DFT results

At the SG4 level, HgCu4 [I4/m] shows an average DOS within approximately ±0.2 eV of the Fermi level of 0.286 states/eV per atom.